Relaxed structures from a DFT study of interstitial C at the coincidence interface of Al3Sc(111) with N-terminated wurtzite AlN(000-1)

They can include metastable forms and reference structures, such as a clean host or a free molecule. Learned potentials proposed many of the starting structures, and made any amorphous part.

A slab (Al133N52Sc27, net moment 6.4 μB), relaxed in r2SCAN with the first 42 atoms held:
212
Lattice="11.5584 0 0 -5.7792 10.0099 0 0 0 37.7" pbc="T T F"
N 8.093 0.797 13.529
N -0.288 1.554 13.53
Al 9.463 2.091 13.466
N 9.018 3.924 13.533
N 5.02 0.044 13.587
N 2.839 2.342 13.647
N 5.932 3.157 13.574
N 0.586 4.606 13.583
N 3.678 5.422 13.57
N 6.767 6.238 13.65
N -1.651 6.96 13.588
N 1.432 7.695 13.643
N 4.521 8.515 13.576
N -3.883 9.276 13.588
Al 3.24 0.523 14.183
Al 6.345 1.363 14.18
Al 1.031 2.829 14.208
Al 4.173 3.673 14.19
Al 7.252 4.425 14.202
Al -1.172 5.153 14.186
Al 1.919 5.875 14.188
Al 4.947 6.727 14.184
Al -3.413 7.491 14.183
Al -0.34 8.261 14.179
Al 2.761 9.023 14.195
Al 5.872 9.765 14.184
Al -2.12 7.066 16.731
Al -3.563 9.593 16.725
Al -0.656 9.577 16.728
Al 6.552 2.018 16.8
Al 0.74 2.106 16.828
Sc 3.612 2.074 16.824
Al 5.075 4.538 16.765
Al 7.989 4.525 16.83
Al -0.712 4.599 16.801
Al 2.209 4.629 16.763
Sc 6.587 7.032 16.822
Sc 0.801 7.121 16.827
Al 3.72 7.064 16.758
Al 2.271 9.589 16.826
Al 5.16 9.605 16.795
Sc 9.444 2.069 16.915
N 3.235 0.54 6.54
N 4.13 3.624 6.54
N 1.902 5.928 6.501
N 5.015 6.713 6.539
N -3.439 7.483 6.517
N -0.321 8.251 6.533
N 6.355 1.325 6.553
N 1.006 2.852 6.588
N 7.245 4.403 6.554
N -1.207 5.172 6.562
N 2.784 9.018 6.556
N -5.656 9.803 6.618
N 9.465 2.088 6.813
Al 5.965 3.104 6.84
Al 0.625 4.637 6.84
Al 6.848 6.183 6.832
Al 1.467 7.664 6.847
Al -3.92 9.234 6.849
Al 5.06 0.081 6.859
Al 8.087 0.835 6.871
Al -0.287 1.571 6.862
Al 2.737 2.353 6.865
Al 8.973 3.884 6.873
Al 3.624 5.441 6.856
Al -1.715 6.989 6.86
Al 4.606 8.552 6.874
N 4.985 0.007 8.801
Al 9.466 2.093 8.832
N 2.842 2.335 8.8
N 5.881 3.134 8.811
N 0.552 4.671 8.811
N 3.696 5.412 8.802
N 6.757 6.234 8.801
N -1.631 6.965 8.801
N 1.435 7.753 8.789
N 4.523 8.466 8.808
N -3.842 9.29 8.819
N 8.113 0.766 8.89
N 9.02 3.938 8.886
N -0.305 1.575 8.964
Al 6.321 1.324 9.184
Al 1.035 2.871 9.187
Al 7.21 4.433 9.197
Al 1.893 5.941 9.201
Al -3.432 7.487 9.208
Al 5.907 9.766 9.168
Al 3.237 0.545 9.295
Al 4.138 3.627 9.29
Al -1.187 5.184 9.292
Al 5.005 6.7 9.291
Al -0.325 8.249 9.286
Al 2.771 8.995 9.293
N 6.309 1.333 11.15
N 5.903 9.735 11.149
N 3.233 0.552 11.217
N 1.07 2.87 11.163
N 4.125 3.634 11.208
N 7.212 4.44 11.164
N -1.181 5.194 11.201
N 1.903 5.94 11.168
N 5.004 6.709 11.21
N -3.427 7.472 11.18
N -0.32 8.253 11.21
N 2.765 8.979 11.205
Al 8.074 0.779 11.544
Al -0.274 1.556 11.462
N 9.448 2.095 11.455
Al 5.913 3.135 11.638
Al 8.997 3.945 11.551
Al 0.589 4.638 11.645
Al -3.888 9.265 11.638
Al 5.013 0.046 11.658
Al 2.811 2.35 11.678
Al 3.671 5.426 11.651
Al 6.782 6.218 11.66
Al -1.656 6.969 11.662
Al 1.443 7.705 11.678
Al 4.555 8.506 11.656
Sc 0.806 0.428 19.223
Al 3.676 0.388 19.168
Sc 6.567 0.367 19.219
Al 9.471 0.384 19.203
Al -0.662 2.932 19.206
Al 2.207 2.934 19.171
Al 5.119 2.895 19.151
Al 7.976 2.897 19.205
Sc -2.148 5.419 19.225
Al 0.766 5.408 19.151
Sc 3.67 5.41 19.225
Al 6.543 5.381 19.173
Al -3.547 7.925 19.17
Al -0.683 7.912 19.167
Al 2.255 7.909 19.17
Al 5.121 7.923 19.151
Al 5.113 1.232 21.55
Sc -2.107 8.744 21.55
Al -0.654 1.238 21.568
Al 2.225 1.242 21.558
Al 8.005 1.233 21.564
Al -2.115 3.748 21.57
Al 3.666 3.745 21.557
Sc 6.547 3.733 21.557
Sc 0.782 3.752 21.55
Al -3.56 6.241 21.564
Al -0.671 6.244 21.554
Al 2.234 6.241 21.557
Al 5.117 6.24 21.563
Al -4.993 8.748 21.56
Al 0.784 8.74 21.552
Sc 3.677 8.739 21.552
Al 0.779 2.071 23.921
Sc 3.671 2.074 23.916
Al 6.564 2.081 23.932
Sc 9.452 2.074 23.934
Al -0.664 4.571 23.931
Al 2.229 4.577 23.922
Al 5.114 4.578 23.923
Al 8.003 4.572 23.93
Al -2.111 7.071 23.918
Sc 0.784 7.077 23.912
Al 3.679 7.07 23.916
Sc 6.564 7.073 23.943
Al -3.557 9.578 23.91
Al -0.659 9.583 23.913
Al 2.23 9.583 23.923
Al 5.12 9.581 23.919
Sc 0.781 0.395 26.278
Al 3.665 0.387 26.255
Sc 6.569 0.419 26.254
Al 9.463 0.417 26.311
Al -0.681 2.895 26.319
Al 2.234 2.894 26.289
Al 5.125 2.93 26.283
Al 8.002 2.917 26.326
Sc -2.106 5.403 26.288
Al 0.786 5.419 26.278
Sc 3.675 5.414 26.298
Al 6.568 5.382 26.317
Al -3.541 7.906 26.308
Al -0.671 7.915 26.257
Al 2.243 7.915 26.265
Al 5.121 7.912 26.305
Al 4.998 1.31 28.487
Al 0.79 8.654 28.481
Sc 0.795 3.745 28.6
Al -0.645 6.255 28.64
Al 2.194 1.216 28.687
Al 8.142 1.334 28.684
Al 3.662 3.787 28.709
Al -3.539 6.205 28.681
Al 2.246 6.241 28.684
Al 5.109 6.225 28.693
Al -4.976 8.747 28.669
Sc 3.659 8.747 28.655
Sc -2.056 8.771 28.684
Al -0.659 1.234 28.785
Al -2.08 3.737 28.8
Sc 6.536 3.712 28.788
Al 6.391 0.341 30.502
Sc 3.807 2 30.959
Al -0.468 4.675 31.026
Al -2.127 6.825 30.953
Al 3.698 7.025 31.029
Sc 6.578 6.995 31.009
Sc 0.782 7.275 30.951
Al 5.254 9.571 30.977
Al 0.847 2.034 31.054
Al 4.91 4.648 31.139
Al -3.65 9.584 31.084
Al 2.224 4.589 31.156

A slab (Al133CN52Sc27, net moment 0.4 μB), relaxed in r2SCAN with the first 42 atoms held:
213
Lattice="11.5584 0 0 -5.7792 10.0099 0 0 0 37.7" pbc="T T F"
N 8.093 0.797 13.529
N -0.288 1.554 13.53
Al 9.463 2.091 13.466
N 9.018 3.924 13.533
N 5.02 0.044 13.587
N 2.839 2.342 13.647
N 5.932 3.157 13.574
N 0.586 4.606 13.583
N 3.678 5.422 13.57
N 6.767 6.238 13.65
N -1.651 6.96 13.588
N 1.432 7.695 13.643
N 4.521 8.515 13.576
N -3.883 9.276 13.588
Al 3.24 0.523 14.183
Al 6.345 1.363 14.18
Al 1.031 2.829 14.208
Al 4.173 3.673 14.19
Al 7.252 4.425 14.202
Al -1.172 5.153 14.186
Al 1.919 5.875 14.188
Al 4.947 6.727 14.184
Al -3.413 7.491 14.183
Al -0.34 8.261 14.179
Al 2.761 9.023 14.195
Al 5.872 9.765 14.184
Al -2.12 7.066 16.731
Al -3.563 9.593 16.725
Al -0.656 9.577 16.728
Al 6.552 2.018 16.8
Al 0.74 2.106 16.828
Sc 3.612 2.074 16.824
Al 5.075 4.538 16.765
Al 7.989 4.525 16.83
Al -0.712 4.599 16.801
Al 2.209 4.629 16.763
Sc 6.587 7.032 16.822
Sc 0.801 7.121 16.827
Al 3.72 7.064 16.758
Al 2.271 9.589 16.826
Al 5.16 9.605 16.795
Sc 9.444 2.069 16.915
C -2.891 5.66 6.167
N 7.674 4.712 6.273
N -3.23 6.982 6.255
N -1.521 5.258 6.39
N 3.265 0.59 6.529
N 4.092 3.654 6.5
N 1.83 5.935 6.519
N 4.959 6.714 6.521
N -0.261 8.326 6.506
N 6.375 1.328 6.577
N 0.958 2.851 6.607
N 2.806 9.018 6.591
N 5.906 9.771 6.575
Al 5.039 0.062 6.83
Al 2.764 2.387 6.814
Al 0.519 4.595 6.826
Al 3.693 5.416 6.835
Al 8.082 0.807 6.939
Al -0.288 1.526 6.898
N 9.484 1.997 6.871
Al 5.709 2.964 6.869
Al 6.651 6.238 6.857
Al -1.486 7.125 6.937
Al 1.416 7.771 6.877
Al 4.62 8.487 6.857
Al -3.909 9.511 6.884
Al 9.066 3.718 7.003
N 0.511 4.718 8.744
N 5.005 0.051 8.844
N 2.809 2.342 8.816
N 5.933 3.188 8.755
N 3.619 5.434 8.81
N 6.797 6.213 8.769
N -1.65 6.992 8.826
N 1.468 7.723 8.814
N 4.528 8.502 8.828
N -3.839 9.219 8.763
N 8.102 0.747 8.945
N 9.008 3.903 8.907
N -0.283 1.548 8.99
Al 9.475 2.035 9.001
Al 3.244 0.553 9.231
Al 6.323 1.343 9.202
Al 1.036 2.881 9.158
Al 4.112 3.646 9.202
Al 4.981 6.705 9.199
Al 5.912 9.736 9.205
Al 7.223 4.443 9.293
Al -1.218 5.21 9.3
Al 1.876 5.944 9.288
Al -3.427 7.465 9.291
Al -0.308 8.288 9.251
Al 2.785 8.976 9.321
N 3.216 0.547 11.193
N 6.307 1.359 11.162
N 1.057 2.893 11.151
N 4.136 3.637 11.167
N 7.213 4.448 11.199
N -1.187 5.197 11.198
N 1.884 5.931 11.206
N 5.006 6.703 11.171
N -3.433 7.471 11.21
N -0.315 8.259 11.203
N 2.766 8.973 11.229
N 5.92 9.728 11.164
N 9.451 2.094 11.41
Al 8.062 0.772 11.543
Al -0.254 1.555 11.46
Al 5.003 0.055 11.628
Al 2.812 2.356 11.629
Al 9 3.95 11.577
Al 3.678 5.421 11.632
Al 4.56 8.494 11.648
Al 5.898 3.141 11.656
Al 0.579 4.635 11.673
Al 6.763 6.227 11.685
Al -1.645 6.982 11.665
Al 1.436 7.709 11.69
Al -3.879 9.274 11.663
Sc 0.805 0.429 19.223
Al 3.675 0.388 19.169
Sc 6.567 0.367 19.219
Al 9.471 0.384 19.202
Al -0.662 2.932 19.205
Al 2.207 2.934 19.171
Al 5.119 2.895 19.152
Al 7.976 2.897 19.204
Sc -2.148 5.419 19.224
Al 0.766 5.409 19.151
Sc 3.669 5.41 19.224
Al 6.543 5.381 19.172
Al -3.547 7.926 19.17
Al -0.683 7.912 19.167
Al 2.255 7.909 19.17
Al 5.121 7.923 19.151
Al 5.113 1.232 21.549
Sc 0.781 3.753 21.55
Sc -2.107 8.744 21.549
Al -0.654 1.238 21.568
Al 2.225 1.242 21.558
Al 8.005 1.233 21.564
Al -2.115 3.748 21.57
Al 3.666 3.745 21.557
Sc 6.547 3.733 21.556
Al -3.56 6.241 21.564
Al -0.671 6.244 21.554
Al 2.233 6.241 21.557
Al 5.117 6.24 21.563
Al -4.994 8.748 21.56
Al 0.784 8.74 21.552
Sc 3.677 8.74 21.552
Al 0.779 2.071 23.921
Sc 3.671 2.074 23.915
Al 6.564 2.081 23.931
Sc 9.452 2.074 23.934
Al -0.665 4.571 23.931
Al 2.229 4.577 23.922
Al 5.114 4.578 23.922
Al 8.003 4.572 23.93
Al -2.111 7.071 23.918
Sc 0.784 7.077 23.911
Al 3.679 7.07 23.916
Sc 6.563 7.074 23.942
Al -3.558 9.578 23.91
Al -0.66 9.584 23.912
Al 2.23 9.583 23.923
Al 5.12 9.581 23.919
Sc 0.78 0.396 26.278
Al 3.665 0.387 26.254
Sc 6.569 0.419 26.253
Al 9.462 0.417 26.311
Al -0.681 2.896 26.318
Al 2.234 2.894 26.289
Al 5.125 2.931 26.283
Al 8.001 2.917 26.326
Sc -2.106 5.403 26.288
Al 0.786 5.42 26.278
Sc 3.675 5.414 26.297
Al 6.567 5.382 26.317
Al -3.542 7.907 26.307
Al -0.672 7.916 26.257
Al 2.243 7.916 26.265
Al 5.121 7.912 26.305
Al 4.997 1.31 28.487
Al 0.79 8.654 28.481
Sc 0.794 3.745 28.6
Al -0.645 6.255 28.639
Al 2.193 1.216 28.687
Al 8.142 1.334 28.684
Al 3.661 3.787 28.709
Al -3.54 6.206 28.681
Al 2.246 6.241 28.684
Al 5.109 6.225 28.693
Al -4.976 8.747 28.669
Sc 3.659 8.748 28.654
Sc -2.056 8.771 28.683
Al -0.659 1.234 28.785
Al -2.08 3.738 28.8
Sc 6.536 3.712 28.788
Al 6.391 0.341 30.502
Sc 3.807 2 30.959
Al -0.469 4.675 31.026
Al -2.128 6.825 30.953
Al 3.698 7.025 31.029
Sc 6.578 6.996 31.009
Sc 0.782 7.276 30.951
Al 5.254 9.571 30.977
Al 0.847 2.034 31.054
Al 4.909 4.648 31.139
Al -3.65 9.584 31.084
Al 2.224 4.589 31.156

A slab (Al133CN52Sc27, net moment 6.4 μB), relaxed in r2SCAN with the first 42 atoms held:
213
Lattice="11.5584 0 0 -5.7792 10.0099 0 0 0 37.7" pbc="T T F"
N 8.093 0.797 13.529
N -0.288 1.554 13.53
Al 9.463 2.091 13.466
N 9.018 3.924 13.533
N 5.02 0.044 13.587
N 2.839 2.342 13.647
N 5.932 3.157 13.574
N 0.586 4.606 13.583
N 3.678 5.422 13.57
N 6.767 6.238 13.65
N -1.651 6.96 13.588
N 1.432 7.695 13.643
N 4.521 8.515 13.576
N -3.883 9.276 13.588
Al 3.24 0.523 14.183
Al 6.345 1.363 14.18
Al 1.031 2.829 14.208
Al 4.173 3.673 14.19
Al 7.252 4.425 14.202
Al -1.172 5.153 14.186
Al 1.919 5.875 14.188
Al 4.947 6.727 14.184
Al -3.413 7.491 14.183
Al -0.34 8.261 14.179
Al 2.761 9.023 14.195
Al 5.872 9.765 14.184
Al -2.12 7.066 16.731
Al -3.563 9.593 16.725
Al -0.656 9.577 16.728
Al 6.552 2.018 16.8
Al 0.74 2.106 16.828
Sc 3.612 2.074 16.824
Al 5.075 4.538 16.765
Al 7.989 4.525 16.83
Al -0.712 4.599 16.801
Al 2.209 4.629 16.763
Sc 6.587 7.032 16.822
Sc 0.801 7.121 16.827
Al 3.72 7.064 16.758
Al 2.271 9.589 16.826
Al 5.16 9.605 16.795
Sc 9.444 2.069 16.915
N 3.24 0.55 6.542
N 4.124 3.631 6.534
N 1.892 5.927 6.54
N 5.008 6.716 6.501
N -3.432 7.481 6.542
N -0.328 8.248 6.52
N 6.351 1.312 6.553
N 0.998 2.846 6.589
N 7.237 4.399 6.554
N -1.213 5.17 6.566
N 2.786 9.017 6.56
N 5.895 9.795 6.614
Al 5.07 0.015 6.835
N 9.461 2.09 6.813
Al 0.518 4.604 6.849
Al -1.601 6.952 6.843
Al 4.616 8.488 6.845
Al 8.087 0.833 6.873
Al -0.296 1.562 6.858
Al 2.733 2.363 6.863
Al 5.917 3.053 6.857
Al 9.06 3.909 6.875
Al 3.721 5.473 6.853
Al 6.728 6.217 6.852
Al 1.393 7.744 6.859
Al -3.929 9.295 6.878
N 4.982 0.037 8.81
Al 9.453 2.083 8.833
N 2.843 2.329 8.798
N 5.895 3.166 8.797
N 0.59 4.684 8.816
N 3.657 5.402 8.8
N 6.806 6.215 8.793
N -1.682 6.985 8.814
N 1.465 7.715 8.797
N 4.523 8.494 8.816
N -3.842 9.263 8.815
N 8.104 0.757 8.888
N 8.976 3.917 8.888
N -0.307 1.581 8.963
Al 6.319 1.326 9.183
Al 1.042 2.874 9.185
Al -1.202 5.192 9.195
Al 5 6.709 9.203
Al -0.334 8.254 9.205
Al 5.893 9.767 9.172
Al 3.244 0.541 9.295
Al 4.125 3.629 9.288
Al 7.219 4.434 9.29
Al 1.899 5.936 9.291
Al -3.424 7.479 9.296
Al 2.779 8.988 9.295
N 6.309 1.343 11.149
N 3.227 0.55 11.217
N 1.07 2.87 11.162
N 4.128 3.632 11.204
N 7.208 4.443 11.202
N -1.182 5.19 11.159
N 1.904 5.94 11.209
N 5.007 6.704 11.169
N -3.436 7.475 11.218
N -0.317 8.253 11.18
N 2.762 8.981 11.209
N 5.908 9.738 11.151
Al 8.073 0.78 11.544
Al -0.274 1.557 11.461
N 9.448 2.096 11.455
Al 5.014 0.041 11.64
Al 9.009 3.948 11.551
Al 0.578 4.635 11.643
Al -1.644 6.965 11.643
Al 4.556 8.501 11.638
Al 2.809 2.349 11.678
Al 5.908 3.131 11.657
Al 3.682 5.429 11.652
Al 6.768 6.224 11.681
Al 1.436 7.714 11.678
Al -3.892 9.273 11.657
Al 0.765 5.408 19.15
Al 5.12 7.924 19.149
Sc 0.805 0.43 19.223
Al 3.676 0.389 19.169
Sc 6.565 0.368 19.224
Al 9.468 0.385 19.202
Al -0.664 2.932 19.205
Al 2.207 2.935 19.171
Al 5.12 2.895 19.151
Al 7.974 2.896 19.204
Sc -2.148 5.42 19.223
Sc 3.668 5.409 19.225
Al 6.542 5.382 19.171
Al -3.548 7.926 19.168
Al -0.684 7.913 19.167
Al 2.255 7.91 19.17
Sc 0.78 3.753 21.547
Sc -2.11 8.746 21.545
Al -0.657 1.239 21.565
Al 2.227 1.243 21.564
Al 5.114 1.232 21.562
Al 7.999 1.231 21.57
Al -2.119 3.749 21.566
Al 3.667 3.744 21.564
Sc 6.546 3.733 21.557
Al -3.561 6.241 21.556
Al -0.673 6.246 21.552
Al 2.231 6.244 21.555
Al 5.112 6.237 21.56
Al 0.781 8.746 21.558
Sc 3.676 8.739 21.555
Al -4.994 8.751 21.553
Al 0.779 2.075 23.919
Sc 3.676 2.079 23.935
Sc 9.451 2.08 23.925
Al -0.667 4.577 23.918
Al 2.232 4.579 23.92
Al 5.122 4.57 23.94
Al 7.997 4.568 23.931
Al -2.111 7.075 23.906
Sc 0.779 7.078 23.905
Al 3.67 7.071 23.927
Sc 6.56 7.073 23.916
Al -3.553 9.585 23.916
Al -0.654 9.589 23.927
Al 2.225 9.584 23.939
Al 5.114 9.583 23.921
Al 6.567 2.074 23.953
Sc 0.784 0.398 26.271
Al 3.683 0.415 26.288
Sc 6.592 0.41 26.345
Al 9.461 0.422 26.279
Al -0.7 2.906 26.312
Al 2.218 2.905 26.281
Al 5.134 2.894 26.345
Al 8.031 2.907 26.344
Sc -2.114 5.42 26.267
Al 0.779 5.422 26.264
Sc 3.673 5.404 26.308
Al 6.565 5.401 26.307
Al -3.561 7.902 26.27
Al -0.66 7.925 26.263
Al 2.208 7.904 26.27
Al 5.119 7.903 26.273
Sc 0.794 3.782 28.571
Al -0.671 6.258 28.637
Al -4.972 8.723 28.632
Sc -2.142 8.738 28.558
Sc 3.634 8.751 28.633
Al 2.19 1.237 28.683
Al -0.621 1.324 28.705
Sc 6.555 3.737 28.737
Al -2.101 3.76 28.738
Al 3.68 3.757 28.717
Al -3.52 6.214 28.707
Al 2.253 6.235 28.709
Al 5.109 6.219 28.699
Al 0.728 8.731 28.66
Al 5.179 1.191 28.773
Al 8.05 1.289 29.04
C 9.606 0.48 29.896
Al 0.856 2.145 31.013
Sc 3.727 2.065 31.039
Al -0.569 4.643 30.962
Al -2.072 7.05 31.018
Sc 0.778 7.13 31.01
Sc 6.559 7.05 31.006
Al 5.057 9.544 31.035
Al 2.228 4.586 31.125
Al 4.966 4.645 31.074
Al 3.713 6.966 31.065
Al -0.835 9.498 31.095
Al -3.663 9.644 31.059

A slab (Al133CN52Sc27, net moment 6.4 μB), relaxed in r2SCAN with the first 42 atoms held:
213
Lattice="11.5584 0 0 -5.7792 10.0099 0 0 0 37.7" pbc="T T F"
N 8.093 0.797 13.529
N -0.288 1.554 13.53
Al 9.463 2.091 13.466
N 9.018 3.924 13.533
N 5.02 0.044 13.587
N 2.839 2.342 13.647
N 5.932 3.157 13.574
N 0.586 4.606 13.583
N 3.678 5.422 13.57
N 6.767 6.238 13.65
N -1.651 6.96 13.588
N 1.432 7.695 13.643
N 4.521 8.515 13.576
N -3.883 9.276 13.588
Al 3.24 0.523 14.183
Al 6.345 1.363 14.18
Al 1.031 2.829 14.208
Al 4.173 3.673 14.19
Al 7.252 4.425 14.202
Al -1.172 5.153 14.186
Al 1.919 5.875 14.188
Al 4.947 6.727 14.184
Al -3.413 7.491 14.183
Al -0.34 8.261 14.179
Al 2.761 9.023 14.195
Al 5.872 9.765 14.184
Al -2.12 7.066 16.731
Al -3.563 9.593 16.725
Al -0.656 9.577 16.728
Al 6.552 2.018 16.8
Al 0.74 2.106 16.828
Sc 3.612 2.074 16.824
Al 5.075 4.538 16.765
Al 7.989 4.525 16.83
Al -0.712 4.599 16.801
Al 2.209 4.629 16.763
Sc 6.587 7.032 16.822
Sc 0.801 7.121 16.827
Al 3.72 7.064 16.758
Al 2.271 9.589 16.826
Al 5.16 9.605 16.795
Sc 9.444 2.069 16.915
N 3.24 0.551 6.542
N 4.124 3.631 6.534
N 1.892 5.927 6.54
N 5.008 6.716 6.501
N -3.433 7.481 6.542
N -0.328 8.248 6.52
N 6.351 1.312 6.553
N 0.997 2.846 6.591
N 7.237 4.399 6.554
N -1.214 5.17 6.566
N 2.786 9.017 6.56
N 5.895 9.795 6.616
Al 5.07 0.016 6.836
N 9.461 2.09 6.815
Al 0.518 4.604 6.85
Al -1.601 6.952 6.843
Al 4.616 8.488 6.845
Al 8.087 0.833 6.874
Al -0.296 1.562 6.86
Al 2.733 2.362 6.863
Al 5.918 3.053 6.857
Al 9.06 3.909 6.875
Al 3.72 5.473 6.853
Al 6.728 6.217 6.851
Al 1.393 7.744 6.859
Al -3.929 9.295 6.878
N 4.981 0.037 8.81
Al 9.452 2.083 8.833
N 2.843 2.329 8.798
N 5.895 3.166 8.797
N 0.59 4.684 8.816
N 3.657 5.402 8.799
N 6.806 6.215 8.793
N -1.682 6.985 8.814
N 1.465 7.715 8.797
N 4.523 8.494 8.816
N -3.842 9.263 8.815
N 8.104 0.757 8.889
N 8.976 3.917 8.889
N -0.308 1.581 8.967
Al 6.318 1.326 9.183
Al 1.042 2.875 9.185
Al -1.202 5.192 9.195
Al 5 6.709 9.203
Al -0.334 8.254 9.206
Al 5.893 9.766 9.172
Al 3.244 0.541 9.296
Al 4.125 3.63 9.287
Al 7.218 4.434 9.29
Al 1.899 5.936 9.291
Al -3.424 7.479 9.295
Al 2.779 8.988 9.296
N 6.309 1.343 11.149
N 3.227 0.55 11.218
N 1.07 2.87 11.162
N 4.128 3.632 11.203
N 7.208 4.443 11.202
N -1.182 5.19 11.159
N 1.904 5.94 11.21
N 5.007 6.704 11.169
N -3.436 7.475 11.218
N -0.318 8.253 11.18
N 2.762 8.981 11.21
N 5.908 9.738 11.151
Al 8.073 0.78 11.544
Al -0.274 1.557 11.458
N 9.448 2.096 11.456
Al 5.014 0.04 11.64
Al 9.009 3.948 11.551
Al 0.578 4.636 11.643
Al -1.644 6.965 11.643
Al 4.556 8.501 11.639
Al 2.809 2.349 11.678
Al 5.908 3.131 11.656
Al 3.682 5.429 11.652
Al 6.768 6.224 11.681
Al 1.436 7.714 11.679
Al -3.891 9.273 11.656
Sc 0.805 0.429 19.222
Al 3.675 0.388 19.167
Sc 6.566 0.367 19.22
Al 9.47 0.384 19.201
Al -0.662 2.932 19.205
Al 2.206 2.934 19.171
Al 5.117 2.895 19.151
Al 7.975 2.896 19.204
Sc -2.148 5.418 19.226
Al 0.766 5.408 19.151
Sc 3.67 5.41 19.223
Al 6.543 5.382 19.172
Al -3.549 7.925 19.17
Al -0.685 7.912 19.166
Al 2.254 7.908 19.17
Al 5.121 7.923 19.15
Sc 0.78 3.753 21.549
Sc -2.11 8.742 21.549
Sc 3.678 8.74 21.547
Al -0.654 1.239 21.57
Al 2.225 1.243 21.557
Al 5.112 1.233 21.55
Al 8.005 1.233 21.564
Al -2.115 3.748 21.574
Al 3.665 3.747 21.557
Sc 6.548 3.735 21.555
Al -3.562 6.241 21.564
Al -0.671 6.245 21.555
Al 2.234 6.242 21.557
Al 5.116 6.24 21.561
Al -4.995 8.749 21.559
Al 0.784 8.739 21.553
Al 0.777 2.07 23.921
Sc 3.668 2.08 23.914
Al 6.563 2.083 23.926
Sc 9.452 2.074 23.939
Al -0.667 4.573 23.936
Al 2.225 4.577 23.92
Al 5.112 4.581 23.922
Al 8 4.573 23.94
Al -2.112 7.073 23.925
Sc 0.785 7.075 23.91
Al 3.678 7.07 23.913
Sc 6.563 7.076 23.939
Al -3.555 9.58 23.915
Al -0.665 9.581 23.908
Al 2.234 9.583 23.919
Al 5.116 9.578 23.924
Al 3.66 0.4 26.247
Sc 6.572 0.421 26.249
Sc 0.769 0.393 26.276
Al 9.457 0.413 26.321
Al -0.694 2.892 26.327
Al 2.216 2.896 26.301
Al 5.122 2.939 26.272
Al 8.003 2.915 26.337
Sc -2.118 5.402 26.297
Al 0.774 5.42 26.295
Sc 3.665 5.408 26.294
Al 6.563 5.403 26.323
Al -3.541 7.915 26.317
Al -0.665 7.915 26.25
Al 2.253 7.91 26.255
Al 5.127 7.9 26.304
Al 5.052 1.338 28.477
Al 0.83 8.676 28.474
Al 2.172 1.217 28.646
Sc 0.737 3.735 28.625
Al -0.665 6.279 28.623
Al 3.628 3.755 28.722
Al -3.509 6.236 28.733
Al 2.226 6.225 28.695
Al 5.066 6.194 28.699
Al -4.968 8.728 28.685
Sc 3.682 8.71 28.652
Sc -2.015 8.82 28.698
Al 10.853 1.212 28.828
Al 8.029 1.258 28.758
Al -2.13 3.695 28.84
Sc 6.526 3.754 28.754
Al 5.878 0.016 30.559
Sc 3.753 1.817 30.95
Al 0.881 1.939 31.005
Al -0.623 4.829 30.956
Sc 6.505 6.91 31.023
Sc 0.702 7.294 30.955
Al 5.265 9.512 31.026
Al 2.152 4.529 31.128
Al 4.852 4.559 31.134
Al 3.634 6.954 31.057
Al -2.156 7.181 31.129
C -1.633 9.158 31.105
Al -3.618 9.474 31.161
